Calculated properties

| Compound | Symmetry | System | Functional | Remark | Result |
|---|---|---|---|---|---|
| Al/Ta co-substituted Pca2₁ HfO2 (Al on 6.25% of cation sites, Ta on 6.25% of cation sites) | - | (001) film at -2% biaxial strain, one quasi-random Hf28Al2Ta2O64 cell, uniform polarization reversal with oxygen crossing the cation planes, through Pbcm | r2SCAN meta-GGA | the same calculation in r2SCAN+rVV10 missed its lab check; real films switch at far lower fields | intrinsic coercive field from the maximum slope of the switching path, forward 17.0 MV/cm; E_c,int from the path's maximum slope, backward direction 16.4 MV/cm |
| near-interface dangling-bond defect on a C atom bonded to three Si atoms, in SiO2 on the polar (0001)/(000-1) surfaces of 4H-SiC | - | 0.8 Å into the 4H-SiC from interface 2, the C face, (000-1), of 4H-SiC against SiO2, total charge 0, reaction: C-H + H2O → C-OH + H2 | HSE06 + transition-state theory with a kT/h prefactor | one path at one site in one model; a lower spin state wasn't relaxed; not checked against measurements | log10(k_f/s⁻¹) with zero-point energy correction at 125 °C -66.9; log10(k_f/s⁻¹) with zero-point energy correction at 400 °C -34.1; log10(k_rev/s⁻¹) with zero-point energy correction at 125 °C -39.9; log10(k_rev/s⁻¹) with zero-point energy correction at 400 °C -18.1 |
| bimolecular gas-phase exchange IrCl(CO)3 + AlI3 → IrI(CO)3 + AlClI2 | - | - | r²SCAN-D4//ωB97X-D3(BJ) | not checked against measurements | ΔH_rxn at 298 K -44.6 kJ mol⁻¹ |
| c-elemental silicon | - | Co at an interstitial site (Co_i), charge 0, spin 1/2, about D3d symmetry, nucleus: Si with 4 Si at 2.35 to 2.36 Å, 3.55 Å from the atom with the most spin, mean of 6 alike | r²SCAN on HSE06 geometries | not HSE06's ground state | atomic spin population (Voronoi partitioning) 0.001 electrons |
| CoCl2* → CoCl* + Cl* on H-precovered Co/Si-terminated CoSi(100) (15.4 H/nm²) | - | 1.17 nm² cell | rev-vdW-DF2 | this method missed its lab check on clean surfaces' barriers; the barrier may be too high, as the path starts above the reactants' lowest state | activation barrier relative to the adsorbed reactant 0.95 eV; transition-state energy referenced to the vapor-phase reactant -1.96 eV; coverage-induced shift of the transition-state energy from its clean-surface value, both relative to the gas phase 1.37 eV |
| amorphous In-Ga-Zn oxide (In:Ga:Zn = 4:2:3) | - | O atom (bonded to 2 In, 1 Ga and 1 Zn; 3.85 Å from the defect) at an O vacancy holding one H (charge -1; as H on metal; the missing O was bonded to 2 In and 1 Ga; nearest metals In at 1.8 Å, In at 1.8 Å, Ga at 2.1 Å, In at 3.1 Å and Ga at 3.2 Å) | r2SCAN meta-GGA | not checked against measurements; a learned potential made the glass; it may ionize in a larger cell; metals trap two of the electrons, and in HSE06 such forms are almost never as stable as charge +1; without the cell's charged background, about 0.2 eV higher per unit of positive charge; with the core hole its sign may differ | O 1s binding energy shift without final-state effects, relative to the O average in the defect-free film -0.15 eV; ΔE_B(O 1s, initial state) with respect to the same site in the defect-free cell -0.08 eV |
| bare amorphous Al2O3 | - | etch step CH3Cl(g) → CH3 (on 1 O) + Cl (on 1 Al), with the surface's O-Al and O-Al formed, and O-Al parted (CH3Cl breaking its C-Cl bond), 1.11 nm² cell | r²SCAN+rVV10 | one patch of a glass that a learned potential made | dipole change Δμ per cell along the outward surface normal (adsorbed-product state minus starting surface) -0.31 e Å |
| m-hafnium(IV) oxide | - | Y–Li complex (Y_Hf–Li_i), charge -1, spin 1/2, about C1 symmetry, nucleus: Hf with 7 O at 2.05 to 2.23 Å, 3.31 Å from the atom with the most spin | DD-PBE0 on HSE06 geometries | this charge is never the stable one | atomic spin population (Voronoi partitioning) 0.030 electrons |
| bare Au(111) | - | ordered monolayer of the carboxylic acid C12H22O2 (R-COOH → RCOO* + ½ H2, R = undec-10-enyl), 3.92 molecules per nm², 2 per cell | r²SCAN+rVV10 on rev-vdW-DF2 geometries | this kind of calculation missed its lab check; such changes were mostly too negative; without the herringbone reconstruction | change in work function after coating (Δφ) -0.46 eV |
| low-cristobalite SiO2(101) bearing 4.9 OCH3/nm² | - | one impact of a neutral 50 eV Ar atom, incident along the normal, on a line that passes 2.00 Å from H 1.9 Å above the top and 1.51 Å from H 0.6 Å above the top, slab at 0 K, at the moment of the greatest force on the projectile | r²SCAN molecular dynamics | one trajectory, not a mean | F_projectile 55.9 eV/Å; projectile–Si nearest-neighbor distance 1.47 angstrom; projectile kinetic energy 5.68 eV |
| H3O⁺-assisted Si–O bond scission of Si(OH)3-OH by aqueous HF | - | 3 further explicit waters, etchant at 1 mol/L, its parts already together, associative path | ωB97M-V/C-PCM//B3LYP-D4 | this method missed its lab check | free energy of the product complex with respect to the isolated reactants at 25 °C -12.6 kJ mol⁻¹ |
| shorted thin-film capacitor of wurtzite-structured Zn0.67Mg0.33O(0001) with Ta-terminated TaC(111) as top and bottom electrodes | - | 8 cation planes thick, ordered alloy with zigzag chains of the rarer cation, rock-salt TaC strained to fit the film, single domain | r²SCAN+rVV10 | not checked against measurements | average out-of-plane polar cation–anion displacement in the bulk 0.61 angstrom |
| β-Si3N4(0001) carrying 6.0 F nm⁻² and 6.0 NH nm⁻² | - | Hf atom (in C11H13Hf; bonded to 11 C, and to F of the surface) of reacted HfCp2Me2 (split into C11H13FHf (with F from the slab, with no bond to the surface) and CH3 (on Si)), coverage 0.67 per nm² | HSE06 ΔSCF on r²SCAN+rVV10 geometries | its lab check passed, but had no case like this; its calibration, in a metal, may not carry over; other products may be lower; less sure for a transition metal in a compound | binding energy E_b of the hafnium 4f7/2 level with respect to the vacuum level of the surface without adsorbates (calibrated to one measured line) 21.31 eV |
| gas-phase reaction of Ru(CH2CHCH2)2(COD) and AlCl3 yielding Ru(CH2CHCH2)(COD)Cl and Al(CH2CHCH2)Cl2 | - | cod: 1,5-cyclooctadiene | transition-state theory with Eckart tunneling on r²SCAN-D4//ωB97X-D3(BJ) | not checked against measurements; in ωB97M-V at 300 °C it's limited by the products' separation, so only an upper bound | log10 of the bimolecular rate constant in cm³/(molecule·s) at 100 °C (high-pressure limit) -23.0; log10 of the bimolecular rate constant in cm³/(molecule·s) at 200 °C (high-pressure limit) -19.5; log10 of the bimolecular rate constant in cm³/(molecule·s) at 300 °C (high-pressure limit) -17.3; log10 of the bimolecular rate constant in cm³/(molecule·s) at 400 °C (high-pressure limit) -16.0 |
| CH3 on Al/Ni-terminated NiAl(110) at an EtCp precoverage of 3.0 per nm² | - | 1.64 nm² cell | RPBE//rev-vdW-DF2 | the same calculation in rev-vdW-DF2 missed its lab check on clean surfaces; the clean surface's cell may differ in width | ΔΔE_ads vs. clean surface (positive = weaker binding) -0.44 eV |
| bond-cleaving attack of HF, accompanied by H3PO4, on the Si–N bond of the Si3N4 cluster model Si(NH2)3-N(SiH3)2 in water | - | 3 further explicit waters, etchant at 1 mol/L, its parts already together, associative path | r²SCAN-D4/SMD//B3LYP-D4 | this method missed its lab check | ΔG‡ of TS3 for Si–O formation with H transfer at 25 °C, measured from the separated reactants -62.8 kJ mol⁻¹; relative Gibbs energy of intermediate 3 (adduct, 25 °C, separated reactants = 0) -159.8 kJ mol⁻¹ |
| amorphous In-Zn oxide (In:Zn = 1:2) | - | O atom (bonded to 1 In and 3 Zn; 2.92 Å from the defect) at an O vacancy (charge +2; the missing O was bonded to 1 In and 3 Zn; nearest metals Zn at 2.0 Å, Zn at 2.1 Å, Zn at 2.5 Å, In at 2.8 Å and In at 2.9 Å) | LAK on r²SCAN geometries | such values missed their lab check; a learned potential made the glass; includes a lasting rearrangement of the glass | ¹⁷O NMR quadrupolar coupling parameter C_Q 2.27 MHz |
| Ga vacancy near the interface of coherently strained Al0.25Ga0.75N on GaN(0001) | - | 3.6 Å into the GaN from interface 1, the Ga face, (0001), of GaN against Al0.25Ga0.75N, at a site bonded to 4 N | HSE06 hybrid DFT | one site in one model; the defect moves or rebonds away from this site | total spin moment in charge state +3 0.00 μ_B; closest N–N distance across the vacancy at charge +3 1.26 angstrom |
| a-InGaZnO4 (6.9 OH/nm²) | - | band of the rock of CH3 bonded to Al (the higher in wavenumber of 2 such; 2 modes per cell) at the reacting site after the step O-H* + AlMe3 → O-AlMe2* + CH4, 1.2 nm² cell | DFT (PBEsol) | such values missed their lab check in r2SCAN+rVV10; one small patch, and a learned potential made the glass; the product may have lower forms | intensity-weighted centroid of the harmonic frequencies 680 1/cm |
| CF4 over fluorinated c-In2O3(111) (bixbyite, 3.4 F_br per nm²) | - | coverage 0.56 per nm², intact | HSE06-D3//r²SCAN+rVV10 | not checked against measurements | adsorption energy, defined as E(adsorbate/surface) − E(surface) − E(free adsorbate) -0.27 eV |
| Ni (nickel) | Fm-3m | freestanding 2.94-nm-thick (100)-oriented thin film, 17 atomic layers | RPBE on rescaled PBEsol geometries | not checked against measurements | excess energy with respect to bulk at 0 K 0.091 eV/atom; excess energy per unit nominal surface area at 0 K 1.96 J m-2 |
| amorphous In-Zn oxide (In:Zn = 1:5) | - | O atom (bonded to 4 Zn; 3.37 Å from the defect) at an O vacancy (charge 0; the missing O was bonded to 1 In and 3 Zn; nearest metals Zn at 1.7 Å, Zn at 1.7 Å, Zn at 1.7 Å, In at 2.5 Å and In at 3.4 Å) | HSE06 on r²SCAN geometries | such values missed their lab check; a learned potential made the glass | ¹⁷O NMR quadrupolar coupling parameter C_Q 1.91 MHz |
| elementary step Ru(dmbd)(CO)3* → Ru(CH3C(CH2)C(CH2)CH2)(CO)3* + H* on CO-precovered Ru(10-15) (5.9 CO/nm²) | - | 1.69 nm² cell, dmbd: 2,3-dimethylbutadiene | RPBE//rev-vdW-DF2 | any barrier to entering the layer is left out | transition-state energy referenced to the vapor-phase reactant 0.15 eV |
| crystalline GaP (F-43m) containing 6.25 Sn_Ga impurities per hundred Ga sites (1.5×10²¹ cm⁻³) | - | periodic array of neutral dopants, at the undoped r2SCAN lattice, no spin-orbit coupling | TASK on r²SCAN geometries | not checked against measurements; the sampled k-points may miss some valleys | Fermi level position above the CBM (pristine host, same electron density, compensating jellium) 0.330 eV |
| reaction Rh(MeCp)(chd)* → Rh(cyclo[C(CH2)CHCHCHCH])(chd)* + H* on Rh(111) precovered with 7.6 CO per nm² | - | 1.57 nm² cell, chd: 1,3-cyclohexadiene | harmonic transition-state theory on optB88-vdW//rev-vdW-DF2 | the same calculation in rev-vdW-DF2 missed its lab check on clean surfaces' barriers; may be too fast, as any rise to the separated fragments isn't counted | log10 k_fwd (s⁻¹) at 200 °C 9.2; log10 k_fwd (s⁻¹) at 300 °C 9.8; log10 k_fwd (s⁻¹) at 400 °C 10.3 |
| SiH3N(CH3)2(ads) → N(CH3)2(ads) + SiH3(ads) on Si-terminated MoSi2(112) (tetragonal phase) precovered with 6.5×10¹⁴ Br atoms/cm² | - | 1.24 nm² cell | rev-vdW-DF2 | this method missed its lab check on clean surfaces' barriers; the surface itself rearranges; the layer rearranges into a higher form than its reference, and a lower one may exist; the layer has a lower arrangement that the search missed; the barrier may be too high, as the path starts above the reactants' lowest state | activation barrier relative to the adsorbed reactant 1.82 eV |
| interstitial O in amorphous In-Zn oxide (In:Zn = 5:1) | - | at a site where it rests at charge 0 as a peroxide ion, with O bonded to Zn at 2.02 Å, Zn at 2.04 Å, In at 2.26 Å, and O bonded to In at 2.14 Å, In at 2.15 Å | r2SCAN meta-GGA | a learned potential made the glass; not checked against measurements, and a related check on crystals missed; one site in one model; includes a lasting rearrangement of the glass; in a larger cell the conduction band may take its electrons | E(0/2-) - E_VBM 0.51 eV |
| BN (boron nitride) | F-43m | Mg–vacancy complex (Mg_B–Va_B), charge -1, spin 1/2, about C1 symmetry, nucleus: N with 4 B at 1.56 to 1.58 Å, 2.43 Å from the atom with the most spin | HSE06 hybrid DFT | the ground state is unsure | ¹⁴N A-tensor eigenvalue of smallest magnitude 4.84 MHz; principal component of A(¹⁴N) with the second-largest magnitude 4.88 MHz; largest-magnitude principal value of the ¹⁴N hyperfine tensor 13.0 MHz; core contribution to A_iso(¹⁴N) -2.47 MHz |
| amorphous InGaO_x (In/Ga = 1/1) | - | O atom (bonded to 3 Ga; 3.86 Å from the defect) at an O vacancy (charge 0; the missing O was bonded to 2 In and 2 Ga; nearest metals In at 2.0 Å, Ga at 2.0 Å, Ga at 2.4 Å, In at 2.9 Å and In at 3.4 Å) | HSE06 on r²SCAN geometries | such values missed their lab check; a learned potential made the glass | ¹⁷O NMR quadrupolar coupling parameter C_Q 5.05 MHz |
| InAlP2 (indium aluminum phosphide) | P-4m2 | Gd-on-Al substitution (Gd_Al), with the pure elements as reservoirs | r²SCAN with HSE06 band edges | not converged with the cell's size; the guest's 4f shell is frozen; not checked against measurements | defect formation energy with E_F halfway between the VBM and CBM -0.37 eV; preferred defect charge q with the electron chemical potential at mid-gap 0.00 e |
| 4H-carborundum | - | N–O complex (N_C–O_C), on the hexagonal site of C and the quasi-cubic site of C, net spin 1 μB at charge 0 and 0 μB at charge -1, in a metastable form at charge -1 | HSE06 hybrid DFT | one charge is never the lowest (negative U); such energies were too low in their lab check | E_opt (vertical), electron photoionization to the conduction band from charge -1 1.00 eV; classical (Franck-Condon) emission energy for radiative hole capture at charge -1 2.14 eV |
| Zn-substituted polar orthorhombic Hf0.5Zr0.5O2 with Zn on 3.12% of cation sites and 1.56% of the O sites vacant to compensate it | - | clamped to the polar phase's (001) plane at 0% biaxial strain, in its own lowest orientation, one quasi-random Zr16Hf15ZnO63 cell | r²SCAN+rVV10 | - | ECN of O 3.4; average bond distance of O to its bonded neighbors 2.133 angstrom |